Formula	Symmetry	Case	Theory	Result	experimental value
CsKAgSb	Ama2	-	PET-OMat-S+D3(BJ) (machine-learned potential)	enthalpy of formation -0.35 eV per atom	-
Ca2Pd4SiGeBi2	Amm2	-	SevenNet-0 (machine-learned potential)	average volume per atom 22.2 Å3/atom	-
ordered Mg0.5Zn1.5Pt	P6/mmm	-	HISS	calculated E_g 0.00 eV	-
K2NiF4-type Ca2SiO4	I4/mmm	+2% biaxial strain in the (100) plane, other dimensions held	r2SCAN+D4	frequency of the lowest Γ-point optical mode (negative values denote imaginary frequencies) 187.8 cm-1; average ε_∞ 3.495; polarization-averaged long-wavelength refractive index 1.869	unstrained Ca2SiO4 (larnite): refractive index 1.715 (at 589 nm, single tabulated value)